Relaxed structures from a DFT study of Mg on Si's site next to Ti on Si's site in SiC (P63mc)

They can include metastable forms and reference structures, such as a clean host or a free molecule. Learned potentials proposed many of the starting structures, and made any amorphous part.

A periodic cell (C80MgSi78Ti, charge -2), relaxed in HSE06:
160
Lattice="-6.1558 10.6622 0 7.6948 -2.6655 -10.0772 -12.3116 -5.3311 0" pbc="T T T"
C -6.158 -5.328 -8.187
C -3.084 -5.332 -8.189
C -7.696 -2.669 -8.188
C -4.616 -2.663 -8.191
C -1.537 -2.665 -8.188
C 1.54 -2.67 -8.191
C 4.616 -2.668 -8.188
C -9.23 -0.001 -8.189
C -6.156 -0.002 -8.189
C -3.072 0.003 -8.189
C 0.004 0.001 -8.185
C 3.076 -0.005 -8.191
C -10.776 2.664 -8.187
C -7.696 2.666 -8.196
C -1.53 2.666 -8.185
C 1.542 2.665 -8.188
C -6.158 5.332 -8.194
C 0.002 5.329 -8.186
C -4.611 2.669 -8.092
C -3.077 5.329 -8
Si -4.621 -6.221 -7.56
Si -6.154 -3.553 -7.557
Si -3.076 -3.553 -7.561
Si 0.007 -3.56 -7.563
Si -7.694 -0.889 -7.56
Si -4.612 -0.884 -7.56
Si -1.536 -0.888 -7.559
Si 1.537 -0.901 -7.562
Si 4.614 -0.898 -7.564
Si -9.234 1.778 -7.563
Si -6.152 1.781 -7.553
Si -0.001 1.779 -7.556
Si 3.075 1.772 -7.562
Si -7.687 4.446 -7.568
Si 1.535 4.446 -7.561
Si -0.008 7.102 -7.56
Si -3.069 1.785 -7.547
Si -4.601 4.459 -7.526
Si -1.554 4.452 -7.539
Si -3.078 7.087 -7.542
C -7.698 -6.218 -5.668
C -9.238 -3.558 -5.671
C -6.155 -3.551 -5.666
C -3.079 -3.553 -5.669
C -10.768 -0.889 -5.661
C -7.695 -0.888 -5.67
C -4.615 -0.886 -5.667
C -1.539 -0.891 -5.665
C 1.533 -0.891 -5.665
C -12.313 1.776 -5.659
C -9.234 1.777 -5.667
C -6.165 1.772 -5.659
C -3.067 1.778 -5.651
C 0.003 1.774 -5.658
C -10.776 4.443 -5.666
C -7.693 4.439 -5.673
C -6.152 7.104 -5.665
C -4.636 4.44 -5.623
C -1.518 4.431 -5.632
C -3.079 7.13 -5.637
Si -7.7 -2.665 -5.051
Si -9.227 5.328 -5.052
Si -3.077 5.332 -5.052
Si -6.164 -5.33 -5.041
Si -4.615 -2.661 -5.026
Si -1.534 -2.671 -5.043
Si -12.308 -0.002 -5.029
Si -9.231 0 -5.039
Si -6.156 0.002 -5.041
Si -3.076 0.004 -5.037
Si -0.003 -0.003 -5.037
Si 3.07 -0.004 -5.047
Si -10.773 2.665 -5.043
Si -7.694 2.665 -5.039
Si -4.62 2.665 -5.036
Si -1.533 2.665 -5.025
Si 1.539 2.664 -5.039
Si -6.159 5.329 -5.028
Si -4.617 7.997 -5.032
Si -1.544 7.999 -5.036
C -9.249 -5.336 -3.164
C -7.71 -2.661 -3.184
C -9.231 0.003 -3.15
C -6.155 0.007 -3.168
C -3.08 0.006 -3.164
C -13.851 2.663 -3.152
C -10.763 2.667 -3.157
C -7.692 2.666 -3.153
C -12.329 5.329 -3.157
C -9.218 5.323 -3.181
C -7.687 7.989 -3.166
C -10.778 -2.666 -3.15
C -4.618 -2.661 -3.144
C -12.305 0.005 -3.14
C -0.008 -0.003 -3.148
C -4.617 2.66 -3.145
C -1.538 2.664 -3.139
C -6.158 5.331 -3.141
C -3.076 5.329 -3.15
C -4.62 7.996 -3.144
Si -10.783 -4.445 -2.518
Si -7.722 -4.422 -2.541
Si -12.315 -1.774 -2.513
Si -9.237 -1.776 -2.513
Si -6.181 -1.767 -2.509
Si -3.057 -1.767 -2.503
Si -13.853 0.887 -2.516
Si -10.766 0.893 -2.512
Si -7.687 0.889 -2.513
Si -4.618 0.88 -2.519
Si -1.548 0.887 -2.508
Si -12.308 3.539 -2.524
Si -15.389 3.553 -2.521
Si -9.226 3.559 -2.517
Si -6.153 3.552 -2.517
Si -3.081 3.552 -2.518
Si -10.758 6.204 -2.537
Si -7.697 6.221 -2.517
Si -4.615 6.217 -2.518
Si -6.16 8.88 -2.509
C -6.333 -1.686 -0.701
C -12.312 3.422 -0.665
C -10.692 6.049 -0.735
C -13.975 6.296 -0.688
C -9.062 8.978 -0.693
C -10.803 -4.442 -0.624
C -12.325 -1.765 -0.621
C -9.29 -1.761 -0.621
C -13.864 0.868 -0.621
C -10.763 0.883 -0.62
C -7.702 0.914 -0.62
C -4.619 0.88 -0.626
C -1.534 0.922 -0.617
C -9.205 3.534 -0.624
C -3.087 3.548 -0.622
C -15.379 3.555 -0.627
C -6.149 3.554 -0.622
C -7.672 6.219 -0.623
C -4.607 6.218 -0.622
C -6.119 8.88 -0.618
Si -13.853 -2.655 -0.001
Si -10.795 -2.661 -0.003
Si -7.725 -2.624 -0.027
Si -12.309 0.006 -0.003
Si -9.232 0.003 -0.004
Si -6.176 -0.016 -0.019
Si -3.062 -0.012 -0.016
Si -0.016 -0.003 -0.003
Si -13.852 2.645 -0.004
Si -4.619 2.649 -0.005
Si -16.913 2.666 -0.003
Si -10.755 2.657 -0.008
Si -7.688 2.663 0
Si -15.41 5.343 -0.013
Ti -12.312 5.343 -0.05
Si -9.213 5.315 -0.009
Si -6.149 5.333 -0.003
Si -3.082 5.319 -0.001
Mg -10.776 8.013 -0.016
Si -7.688 8.015 -0.014

A periodic cell (C80MgSi78Ti, charge -1, net moment 1 μB), relaxed in HSE06:
160
Lattice="-6.1558 10.6622 0 7.6948 -2.6655 -10.0772 -12.3116 -5.3311 0" pbc="T T T"
Si -9.199 0 -10.059
Si -4.601 2.663 -10.076
Si -1.543 2.66 -10.075
Si -0.039 5.315 -10.062
C -3.073 -5.336 -8.19
C -7.692 -2.664 -8.188
C -4.616 -2.668 -8.192
C -1.54 -2.663 -8.187
C 1.533 -2.667 -8.189
C 4.611 -2.672 -8.19
C -9.228 0.005 -8.18
C -6.156 -0.001 -8.19
C -3.079 0.001 -8.187
C -0.003 0.002 -8.19
C 3.075 -0.003 -8.192
C -7.691 2.665 -8.187
C -4.612 2.663 -8.185
C -1.539 2.665 -8.187
C 1.541 2.669 -8.189
C -6.153 5.329 -8.187
C -3.081 5.327 -8.189
C -0.004 5.334 -8.183
C -6.153 -5.34 -8.101
C -10.77 2.65 -8.007
Si -3.08 -3.564 -7.564
Si -0.003 -3.557 -7.56
Si -7.694 -0.889 -7.553
Si -4.619 -0.893 -7.563
Si -1.54 -0.889 -7.558
Si 1.537 -0.888 -7.562
Si 4.617 -0.899 -7.552
Si -6.159 1.779 -7.56
Si -3.077 1.777 -7.555
Si 0.001 1.778 -7.558
Si 3.082 1.775 -7.563
Si -7.696 4.439 -7.558
Si -4.618 4.44 -7.557
Si -1.54 4.444 -7.556
Si 1.541 4.45 -7.56
Si -3.077 7.108 -7.562
Si -4.609 -6.244 -7.529
Si -6.154 -3.56 -7.55
Si -9.241 1.788 -7.53
Si 0.01 7.119 -7.535
C -7.697 -6.229 -5.656
C -9.229 -3.557 -5.671
C -3.081 -3.555 -5.667
C -6.157 -3.548 -5.653
C -10.771 -0.881 -5.668
C -7.695 -0.892 -5.66
C -4.623 -0.892 -5.672
C -1.539 -0.886 -5.666
C 1.538 -0.888 -5.669
C -6.153 1.774 -5.664
C -3.076 1.777 -5.663
C 0.002 1.779 -5.665
C -7.692 4.441 -5.657
C -4.617 4.441 -5.662
C -1.54 4.443 -5.666
C -6.158 7.107 -5.665
C -3.08 7.107 -5.67
C -12.33 1.77 -5.637
C -9.212 1.767 -5.632
C -10.762 4.455 -5.628
Si -10.765 -2.66 -5.052
Si -1.546 -2.666 -5.052
Si -3.087 -0.005 -5.052
Si -4.614 7.996 -5.053
Si -6.153 -5.332 -5.038
Si -7.695 -2.667 -5.035
Si -4.619 -2.667 -5.039
Si -9.23 0 -5.029
Si -6.158 -0.002 -5.04
Si 0.003 0.002 -5.037
Si 3.084 -0.005 -5.044
Si -10.77 2.663 -5.048
Si -7.69 2.663 -5.029
Si -4.618 2.662 -5.042
Si -1.536 2.671 -5.04
Si -9.231 5.333 -5.03
Si -6.156 5.33 -5.039
Si -3.078 5.334 -5.045
Si -0.002 5.335 -5.037
Si -1.543 7.992 -5.029
C -9.221 -5.337 -3.169
C -10.76 -2.658 -3.181
C -4.619 -2.669 -3.151
C -12.308 0.005 -3.155
C -6.163 -0.002 -3.152
C -3.098 -0.01 -3.18
C -4.624 2.662 -3.157
C -1.535 2.679 -3.153
C -3.077 5.339 -3.161
C -7.706 7.994 -3.168
C -4.607 7.996 -3.17
C -7.695 -2.668 -3.147
C -9.234 -0.002 -3.143
C 0.006 0.007 -3.144
C -13.852 2.665 -3.142
C -10.771 2.666 -3.149
C -7.691 2.67 -3.142
C -12.31 5.33 -3.147
C -9.228 5.334 -3.142
C -6.153 5.335 -3.147
Si -6.156 8.873 -2.564
Si -10.737 -4.425 -2.516
Si -7.69 -4.446 -2.513
Si -12.281 -1.769 -2.536
Si -9.23 -1.777 -2.511
Si -6.158 -1.779 -2.519
Si -3.084 -1.776 -2.524
Si -13.847 0.888 -2.521
Si -10.771 0.893 -2.517
Si -7.698 0.89 -2.516
Si -4.624 0.885 -2.52
Si -1.569 0.883 -2.539
Si -15.387 3.561 -2.523
Si -12.309 3.554 -2.519
Si -9.235 3.555 -2.518
Si -6.157 3.556 -2.514
Si -3.095 3.563 -2.531
Si -10.772 6.217 -2.518
Si -7.694 6.222 -2.518
Si -4.612 6.226 -2.523
C -10.59 -4.351 -0.703
C -12.187 -1.72 -0.679
C -1.719 0.877 -0.735
C -3.195 3.623 -0.669
C -6.159 8.639 -0.714
C -6.151 -1.777 -0.624
C -9.189 -1.745 -0.619
C -13.846 0.889 -0.626
C -10.764 0.91 -0.622
C -7.703 0.902 -0.623
C -4.664 0.883 -0.626
C -15.38 3.563 -0.627
C -12.309 3.554 -0.623
C -9.24 3.558 -0.623
C -6.18 3.561 -0.621
C -13.804 6.217 -0.619
C -10.764 6.214 -0.623
C -7.702 6.206 -0.623
C -4.616 6.23 -0.626
C -9.255 8.87 -0.628
Ti -1.538 2.659 -0.056
Mg -12.288 -5.292 -0.003
Si -10.718 -2.665 -0.019
Si -7.681 -2.667 -0.002
Si -15.392 0.013 0.001
Si -12.293 0.008 -0.008
Si -9.229 0.013 0
Si -6.178 0 -0.002
Si -3.118 -0.004 -0.009
Si -13.847 2.668 -0.003
Si -10.773 2.672 0.001
Si -7.706 2.672 -0.001
Si -4.644 2.664 -0.008
Si -6.155 5.336 0.001
Si -15.367 5.357 -0.012
Si -10.781 7.988 -0.001

A periodic cell (C80MgSi78Ti, net moment 2 μB), relaxed in HSE06:
160
Lattice="-6.1558 10.6622 0 7.6948 -2.6655 -10.0772 -12.3116 -5.3311 0" pbc="T T T"
Si -3.028 -5.343 -10.057
Si 0.015 -5.339 -10.073
Si -1.522 -2.665 -10.074
Si 4.578 -2.688 -10.066
Si -4.576 -2.614 -10.066
Si -9.24 0.012 -10.076
Si -3.078 0.018 -10.074
Si -10.744 2.653 -10.056
Si -4.618 2.673 -10.075
Si -3.086 5.324 -10.075
C -3.068 -5.334 -8.176
C -4.609 -2.662 -8.182
C -1.535 -2.667 -8.186
C 1.536 -2.669 -8.19
C 4.615 -2.665 -8.186
C -9.231 0 -8.188
C -6.155 -0.001 -8.191
C -3.079 0.003 -8.186
C -0.005 -0.001 -8.189
C 3.075 -0.005 -8.194
C -10.765 2.665 -8.178
C -7.694 2.664 -8.189
C -4.618 2.667 -8.186
C -1.542 2.667 -8.189
C 1.536 2.662 -8.193
C -6.152 5.329 -8.186
C -3.078 5.331 -8.188
C 0.001 5.333 -8.189
C -7.692 -2.673 -8.102
C -6.131 -5.34 -8.008
Si -3.072 -3.554 -7.551
Si 0.001 -3.556 -7.555
Si -4.617 -0.885 -7.555
Si -1.54 -0.889 -7.558
Si 1.539 -0.889 -7.563
Si -9.23 1.772 -7.55
Si -6.157 1.774 -7.56
Si -3.078 1.78 -7.557
Si -0.003 1.777 -7.562
Si 3.076 1.769 -7.552
Si -7.687 4.438 -7.55
Si -4.615 4.443 -7.554
Si -1.539 4.443 -7.559
Si 1.542 4.439 -7.564
Si -3.081 7.109 -7.557
Si 0.002 7.111 -7.559
Si -4.604 -6.224 -7.524
Si -6.146 -3.556 -7.529
Si -7.693 -0.891 -7.548
Si 4.618 -0.886 -7.549
C -9.237 -3.561 -5.656
C -3.075 -3.555 -5.657
C -10.769 -0.891 -5.67
C -7.695 -0.882 -5.653
C -4.62 -0.888 -5.663
C -1.541 -0.889 -5.664
C 1.538 -0.889 -5.671
C -12.31 1.783 -5.667
C -9.234 1.773 -5.659
C -6.162 1.774 -5.671
C -3.078 1.779 -5.663
C -0.002 1.778 -5.667
C -7.692 4.439 -5.66
C -4.615 4.444 -5.663
C -1.538 4.445 -5.663
C -6.156 7.107 -5.663
C -3.078 7.112 -5.668
C -7.703 -6.22 -5.649
C -6.145 -3.546 -5.631
C -10.752 4.433 -5.631
Si 0.003 -0.001 -5.053
Si -4.627 2.662 -5.052
Si 1.542 2.662 -5.05
Si 0.006 5.335 -5.058
Si -6.15 -5.333 -5.041
Si -7.694 -2.665 -5.04
Si -4.612 -2.663 -5.029
Si -1.537 -2.665 -5.037
Si -9.233 -0.002 -5.037
Si -6.158 0.001 -5.037
Si -3.083 0 -5.049
Si 3.074 -0.002 -5.035
Si -10.768 2.662 -5.029
Si -7.696 2.662 -5.038
Si -1.538 2.667 -5.042
Si -9.226 5.329 -5.027
Si -6.156 5.329 -5.041
Si -3.077 5.339 -5.042
Si -4.617 8 -5.047
Si -1.54 8.001 -5.042
C -10.762 -2.67 -3.163
C -12.3 0.009 -3.178
C -3.089 -0.003 -3.164
C 0.009 -0.001 -3.167
C -13.848 2.675 -3.159
C -7.703 2.663 -3.151
C -4.639 2.657 -3.18
C -6.164 5.327 -3.158
C -3.076 5.348 -3.154
C -4.618 8.006 -3.163
C -9.235 -5.331 -3.146
C -7.694 -2.667 -3.149
C -4.614 -2.664 -3.143
C -9.234 -0.003 -3.148
C -6.159 -0.003 -3.15
C -10.774 2.664 -3.143
C -1.541 2.67 -3.135
C -12.311 5.332 -3.149
C -9.233 5.334 -3.142
C -7.694 7.999 -3.147
Si -12.289 -1.762 -2.56
Si -1.542 0.868 -2.559
Si -10.771 -4.442 -2.525
Si -7.693 -4.443 -2.52
Si -9.228 -1.778 -2.521
Si -6.156 -1.779 -2.519
Si -3.079 -1.777 -2.519
Si -13.826 0.902 -2.541
Si -10.766 0.891 -2.518
Si -7.696 0.887 -2.519
Si -4.624 0.89 -2.525
Si -15.389 3.553 -2.523
Si -12.311 3.559 -2.518
Si -9.237 3.556 -2.517
Si -6.166 3.551 -2.521
Si -3.119 3.558 -2.543
Si -10.775 6.221 -2.518
Si -7.698 6.221 -2.514
Si -4.639 6.232 -2.534
Si -6.154 8.888 -2.523
C -12.079 -1.652 -0.704
C -1.538 0.648 -0.704
C -13.732 0.952 -0.68
C -3.258 3.554 -0.737
C -4.74 6.29 -0.672
C -10.768 -4.441 -0.625
C -9.203 -1.776 -0.624
C -6.156 -1.782 -0.624
C -10.729 0.912 -0.623
C -7.692 0.888 -0.625
C -4.636 0.874 -0.628
C -6.203 3.549 -0.628
C -15.389 3.554 -0.627
C -12.305 3.576 -0.622
C -9.245 3.562 -0.624
C -13.852 6.219 -0.623
C -10.782 6.222 -0.623
C -7.723 6.223 -0.622
C -9.245 8.868 -0.625
C -6.158 8.89 -0.626
Ti -3.088 5.337 -0.056
Si -6.164 -0.009 -0.001
Si -13.836 2.682 -0.005
Si -7.717 2.665 -0.001
Si -4.66 2.661 -0.012
Mg -1.549 2.682 -0.031
Si -15.383 5.327 0
Si -9.248 5.336 0
Si -6.188 5.329 -0.009
Si -7.699 7.997 0

A periodic cell (C80MgSi78Ti, charge +1, net moment 3 μB), relaxed in HSE06:
160
Lattice="-6.1558 10.6622 0 7.6948 -2.6655 -10.0772 -12.3116 -5.3311 0" pbc="T T T"
Si -4.615 -7.996 -10.075
Si -3.069 -5.335 -10.074
Si -4.556 -2.677 -10.057
Si -1.517 -2.67 -10.072
Si -3.069 0.005 -10.072
Si -6.136 0.056 -10.058
Si -7.696 2.674 -10.075
Si -4.613 2.685 -10.076
Si -1.552 2.667 -10.076
C -6.151 -5.331 -8.192
C -3.076 -5.331 -8.187
C -4.601 -2.67 -8.17
C -1.533 -2.667 -8.185
C 1.538 -2.669 -8.188
C 4.618 -2.664 -8.191
C -9.231 0.003 -8.192
C -6.152 0.013 -8.172
C -3.076 0 -8.187
C -0.001 -0.001 -8.189
C 3.072 -0.003 -8.194
C -10.77 2.667 -8.188
C -7.696 2.667 -8.188
C -4.617 2.668 -8.189
C -1.543 2.664 -8.188
C 1.533 2.661 -8.194
C -6.159 5.331 -8.19
C -3.078 5.332 -8.19
C 0.001 5.33 -8.191
C -7.696 -2.667 -8.114
Si -4.615 -6.22 -7.556
Si 0.002 -3.556 -7.556
Si -7.693 -0.882 -7.551
Si -4.612 -0.886 -7.553
Si -1.537 -0.89 -7.556
Si 1.536 -0.892 -7.56
Si 4.617 -0.882 -7.575
Si -9.234 1.779 -7.557
Si -6.157 1.788 -7.551
Si -3.079 1.777 -7.558
Si -0.004 1.775 -7.56
Si 3.069 1.771 -7.553
Si -7.697 4.441 -7.559
Si -4.621 4.443 -7.572
Si -1.54 4.441 -7.568
Si 1.544 4.438 -7.575
Si -3.078 7.11 -7.567
Si 0.004 7.11 -7.569
Si -6.147 -3.556 -7.55
Si -3.064 -3.559 -7.547
C -7.694 -6.197 -5.682
C -9.239 -3.558 -5.66
C -6.146 -3.554 -5.657
C -3.073 -3.556 -5.656
C -10.753 -0.9 -5.682
C -7.691 -0.883 -5.658
C -4.615 -0.888 -5.661
C -1.538 -0.889 -5.662
C 1.538 -0.889 -5.666
C -12.309 1.778 -5.67
C -9.236 1.776 -5.662
C -6.162 1.776 -5.663
C -3.079 1.777 -5.663
C 0 1.776 -5.666
C -10.774 4.442 -5.662
C -7.703 4.439 -5.667
C -4.636 4.432 -5.677
C -1.539 4.441 -5.667
C -6.155 7.106 -5.662
C -3.078 7.109 -5.666
Si -3.09 5.324 -5.084
Si 0.014 5.325 -5.09
Si -1.537 8.012 -5.09
Si -6.151 -5.325 -5.041
Si -7.693 -2.666 -5.047
Si -4.611 -2.664 -5.036
Si -1.538 -2.665 -5.037
Si -9.226 0.001 -5.041
Si -6.154 -0.001 -5.038
Si -3.077 -0.001 -5.039
Si -0.001 -0.001 -5.042
Si 3.073 0.003 -5.043
Si -10.77 2.667 -5.04
Si -7.698 2.665 -5.039
Si -4.624 2.655 -5.048
Si -1.537 2.659 -5.047
Si 1.539 2.659 -5.043
Si -9.237 5.33 -5.038
Si -6.171 5.329 -5.049
Si -4.621 8.001 -5.046
C -9.24 -5.312 -3.154
C -10.758 -2.68 -3.154
C -7.693 -2.667 -3.155
C -12.105 -0.115 -3.234
C -9.206 -0.006 -3.154
C -6.154 -0.01 -3.152
C 0 -0.001 -3.153
C -4.646 2.634 -3.164
C -7.7 2.661 -3.151
C -1.534 2.658 -3.159
C -13.847 2.902 -3.234
C -3.302 5.202 -3.216
C -9.245 5.33 -3.151
C -6.199 5.321 -3.165
C -12.304 5.357 -3.153
C -4.622 8.004 -3.158
C -4.613 -2.659 -3.149
C -3.076 -0.001 -3.149
C -10.77 2.667 -3.148
C -7.697 7.997 -3.147
Mg -13.853 0.886 -2.579
Si -10.778 -4.446 -2.514
Si -7.696 -4.436 -2.518
Si -12.3 -1.817 -2.509
Si -9.226 -1.78 -2.518
Si -6.156 -1.782 -2.519
Si -3.077 -1.774 -2.517
Si -10.724 0.9 -2.506
Si -7.679 0.887 -2.516
Si -4.622 0.865 -2.516
Si -1.537 0.878 -2.517
Si -6.167 3.548 -2.522
Si -3.098 3.475 -2.525
Si -15.419 3.583 -2.509
Si -12.278 3.59 -2.507
Si -9.23 3.558 -2.516
Si -10.768 6.234 -2.516
Si -7.719 6.223 -2.516
Si -4.696 6.241 -2.525
Si -6.165 8.891 -2.517
C -3.081 3.422 -0.667
C -4.734 6.282 -0.667
C -10.773 -4.442 -0.623
C -12.305 -1.781 -0.622
C -9.231 -1.778 -0.625
C -6.16 -1.784 -0.625
C -10.738 0.89 -0.62
C -7.684 0.887 -0.624
C -4.627 0.864 -0.624
C -1.529 0.874 -0.624
C -15.39 3.561 -0.622
C -12.293 3.582 -0.621
C -9.232 3.556 -0.623
C -6.159 3.551 -0.63
C -13.853 6.22 -0.625
C -10.775 6.229 -0.624
C -7.723 6.22 -0.624
C -9.234 8.887 -0.624
C -6.164 8.9 -0.624
C -13.741 0.951 -0.477
Ti -3.101 5.317 -0.051
Si -7.695 -2.667 -0.002
Si -6.158 -0.014 0.001
Si -3.077 -0.003 -0.003
Si -4.636 2.634 -0.004
Si -1.526 2.641 0.001
Si -7.696 2.662 0
Si -6.192 5.329 -0.004
Si -10.773 8.001 -0.003
Si -7.699 7.998 -0.004
Si -4.633 8.019 0

A periodic cell (C80MgSi78Ti, net moment 2 μB), relaxed in HSE06:
160
Lattice="-6.1558 10.6622 0 7.6948 -2.6655 -10.0772 -12.3116 -5.3311 0" pbc="T T T"
Si -3.075 -5.331 -10.076
Si -1.524 -2.668 -10.072
Si -3.074 0.002 -10.072
Si -7.695 2.668 -10.076
Si -4.616 2.678 -10.076
Si -4.588 -2.662 -10.045
Si -6.139 0.022 -10.047
C -6.151 -5.329 -8.195
C -3.077 -5.331 -8.187
C -4.591 -2.674 -8.158
C -1.533 -2.668 -8.185
C 1.538 -2.668 -8.191
C 4.617 -2.664 -8.193
C -9.23 0.003 -8.196
C -6.151 0.024 -8.16
C -3.077 0 -8.186
C -0.001 -0.001 -8.192
C 3.073 -0.001 -8.2
C -10.771 2.667 -8.19
C -7.696 2.667 -8.188
C -4.619 2.667 -8.192
C -1.544 2.664 -8.191
C 1.535 2.661 -8.2
C -6.162 5.332 -8.195
C -3.081 5.332 -8.195
C 0 5.33 -8.194
C -7.694 -2.666 -8.103
Si -4.617 -6.219 -7.559
Si 0.002 -3.556 -7.558
Si -4.616 -0.888 -7.551
Si -1.538 -0.89 -7.557
Si 1.538 -0.89 -7.564
Si 4.616 -0.879 -7.58
Si -9.234 1.777 -7.56
Si -3.082 1.778 -7.559
Si -0.002 1.776 -7.564
Si 3.074 1.775 -7.556
Si -7.698 4.442 -7.56
Si -4.625 4.441 -7.571
Si -1.544 4.441 -7.567
Si 1.546 4.438 -7.58
Si -3.08 7.107 -7.566
Si 0.002 7.109 -7.571
Si -6.145 -3.552 -7.549
Si -3.066 -3.558 -7.542
Si -7.688 -0.881 -7.55
Si -6.157 1.787 -7.546
C -7.696 -6.198 -5.688
C -9.241 -3.559 -5.66
C -6.146 -3.555 -5.653
C -3.071 -3.558 -5.651
C -10.755 -0.9 -5.688
C -7.693 -0.882 -5.654
C -4.616 -0.888 -5.657
C -1.54 -0.89 -5.663
C 1.537 -0.888 -5.67
C -12.312 1.777 -5.673
C -9.238 1.776 -5.663
C -6.163 1.779 -5.658
C -3.081 1.777 -5.665
C -0.001 1.775 -5.67
C -10.776 4.441 -5.663
C -7.705 4.439 -5.668
C -4.638 4.433 -5.693
C -1.546 4.441 -5.672
C -6.156 7.106 -5.665
C -3.082 7.104 -5.671
Si 0.007 5.321 -5.094
Si -1.544 8.009 -5.094
Si -6.154 -5.327 -5.042
Si -7.695 -2.666 -5.048
Si -4.611 -2.665 -5.035
Si -1.536 -2.667 -5.036
Si -9.229 0 -5.042
Si -6.156 0.002 -5.037
Si -3.078 0.001 -5.039
Si -0.001 -0.001 -5.043
Si 3.071 0.002 -5.045
Si -10.774 2.666 -5.041
Si -7.699 2.666 -5.039
Si -4.626 2.664 -5.046
Si -1.539 2.663 -5.048
Si 1.537 2.659 -5.045
Si -9.237 5.329 -5.037
Si -6.166 5.325 -5.049
Si -3.106 5.316 -5.048
Si -4.618 7.999 -5.048
C -9.242 -5.314 -3.155
C -10.761 -2.68 -3.155
C -7.695 -2.667 -3.155
C -12.094 -0.12 -3.248
C -9.211 -0.005 -3.153
C -6.156 -0.01 -3.15
C -3.077 0 -3.15
C -0.002 -0.001 -3.154
C -4.64 2.636 -3.163
C -7.702 2.662 -3.151
C -1.536 2.66 -3.163
C -13.847 2.914 -3.248
C -3.229 5.245 -3.214
C -6.195 5.325 -3.165
C -12.307 5.354 -3.153
C -4.622 8.002 -3.163
C -4.614 -2.66 -3.148
C -10.771 2.667 -3.147
C -9.246 5.33 -3.149
C -7.697 7.997 -3.148
Si -10.78 -4.446 -2.516
Si -7.698 -4.438 -2.519
Si -12.306 -1.815 -2.511
Si -9.229 -1.781 -2.519
Si -6.158 -1.781 -2.52
Si -3.076 -1.774 -2.518
Mg -13.845 0.892 -2.53
Si -10.73 0.9 -2.5
Si -7.681 0.888 -2.517
Si -4.623 0.876 -2.52
Si -1.54 0.885 -2.52
Si -3.098 3.523 -2.547
Si -15.421 3.577 -2.511
Si -12.281 3.585 -2.501
Si -9.231 3.557 -2.515
Si -6.161 3.551 -2.529
Si -10.769 6.232 -2.516
Si -7.711 6.218 -2.52
Si -4.656 6.218 -2.548
Si -6.161 8.886 -2.52
C -3.077 3.429 -0.677
C -4.726 6.282 -0.678
C -10.773 -4.441 -0.624
C -12.307 -1.776 -0.623
C -9.233 -1.777 -0.626
C -6.161 -1.784 -0.627
C -10.745 0.888 -0.616
C -7.687 0.887 -0.624
C -4.628 0.867 -0.626
C -1.529 0.875 -0.626
C -15.387 3.557 -0.623
C -12.298 3.577 -0.618
C -9.234 3.555 -0.623
C -6.159 3.552 -0.634
C -13.854 6.22 -0.626
C -10.777 6.227 -0.625
C -7.721 6.219 -0.627
C -9.235 8.886 -0.626
C -6.164 8.9 -0.626
C -13.744 0.949 -0.48
Ti -3.069 5.337 -0.054
Si -7.698 -2.667 -0.003
Si -6.158 -0.011 -0.002
Si -3.078 -0.001 -0.007
Si 0 0.001 -0.001
Si -4.626 2.645 -0.014
Si -1.531 2.648 -0.009
Si -7.695 2.665 -0.004
Si -9.246 5.332 -0.001
Si -6.179 5.333 -0.014
Si -10.774 8 -0.004
Si -7.698 7.997 -0.007
Si -4.63 8.012 -0.009
